DFT results

crystal & symmetry & case & functional & surface energy [J/m2] \\
\hline
(001) Co19Si8B4 surface & C2 & - & r²SCAN & 2.32 \\
(102) Er2B4C surface & Immm & - & r²SCAN & 1.93 \\
(102) ordered Mg0.5Zn0.5SiAs2 surface & I-4 & - & r²SCAN & 0.76 \\
(210) LaMg4Cu2 surface & P4_2/mnm & - & r²SCAN & 0.98 \\
(102) Ga2SnTe surface & I-42d & - & r²SCAN & 0.53 \\
(10-12) Ta5P6 surface & P6_3/mcm & - & r²SCAN & 1.09 \\
(10-10) BaPt3In2 surface & P6/mmm & - & r²SCAN & 0.89 \\
HfCuSiAs & P4/nmm & (103) surface & r²SCAN & 1.48 \\
(010) Sr2TmTaO6 surface & P2_1/c & - & r²SCAN & 1.36 \\
(310) Cu3Ir4O12 surface & Im-3 & - & r²SCAN & 1.32 \\
(0001) CsAg surface & R-3m & - & r²SCAN & 0.07 \\
(110) Mg3MoN4 surface & Pmn2_1 & - & r²SCAN & 1.28 \\